DFT results

| formula | space group | theory | remark | result |
|---|---|---|---|---|
| KMnH3 | Pm-3m | DFT-PBEsol | - | crystal density 2.933 g cm⁻³; average nearest-neighbour interatomic distance 2.058 Å; lattice parameter a 3.802 Å; average nearest-neighbor distance at the 6-coordinate Mn site 1.901 Å |
| HfMoN2 | P-6 | MS2 | doubtful: it includes the strain energy of another functional's geometry | formation energy -1.17 eV atom⁻¹ |